Calculated properties

DD-PBE0 + transition-state theory with r²SCAN prefactors gives O vacancy in amorphous In–Ga–Zn–O with a cation ratio In:Ga:Zn of 3:1:1 (mean over samples) (remark: a learned potential made the glass; not checked against measurements) a log10 of the defect's diffusivity in cm²/s (at 100 °C, Fermi level at the conduction band minimum, with trapping at charge 0) of -20.8.

HSE06 + transition-state theory with r²SCAN prefactors predicts that H_i in amorphous InGaZnO4 with a low mass density of 4.75 g/cm³ (simulation cell of 168 atoms, sample ID 7) (remark: a learned potential made the glass; the activation energy is too high, to judge by measurements) has a log10 of the defect's diffusivity in cm²/s (at 100 °C, Fermi level at the conduction band minimum, with trapping at charge -1) of -19.5, a log10 of the defect's diffusivity in cm²/s (at 200 °C, Fermi level at the conduction band minimum, with trapping at charge -1) of -15.8, a log10 of the defect's diffusivity in cm²/s (at 300 °C, Fermi level at the conduction band minimum, with trapping at charge -1) of -13.4 and a log10 of the defect's diffusivity in cm²/s (at 400 °C, Fermi level at the conduction band minimum, with trapping at charge -1) of -11.7.

DD-PBE0 + transition-state theory with r²SCAN prefactors predicts that hydrogen interstitial defect in amorphous In-Ga-Zn oxide of metal composition In:Ga:Zn = 1:1:4 (simulation cell of 156 atoms, sample ID 2) (remark: a learned potential made the glass; the activation energy is too high, to judge by measurements) has a log10 of the defect's diffusivity in cm²/s (charge +1, at 100 °C) of -17.4 and a log10 of the defect's diffusivity in cm²/s (charge +1, at 200 °C) of -14.0.

DD-PBE0 + transition-state theory with r²SCAN prefactors gives an extra H atom placed interstitially in amorphous In-Ga-Sn-Zn oxide with In:Ga:Sn:Zn = 2:1:1:2 (simulation cell of 145 atoms, sample ID 1) (remark: a learned potential made the glass; the activation energy is too high, to judge by measurements on In-Ga-Zn oxides) a log10 of the defect's diffusivity in cm²/s (charge +1, at 100 °C) of -19.5, a log10 of the defect's diffusivity in cm²/s (charge +1, at 200 °C) of -15.6, a log10 of the defect's diffusivity in cm²/s (charge +1, at 300 °C) of -13.1 and a log10 of the defect's diffusivity in cm²/s (charge +1, at 400 °C) of -11.3.